DFT results

We ran optB88-vdW on the neutral Sr vacancy in SRO (SrRuO3) (#63) (cell size N_atoms = 30) and found that its density of states within about 0.4 eV of the Fermi level is 0.685 states/eV per atom. When Pb at the Ga position (next to 3 P and 1 Sb) in In2Ga2PSb3 (#160) (doped with 25% lead) is calculated with r2SCAN, the density of states within about 0.4 eV of the Fermi level is 0.160 states/eV per atom.